First-principles data

Tl₃CuF₆ in I4/mmm by r²SCAN+U => sizes of spin moments (with spin-orbit coupling, Cu) 0.73 μB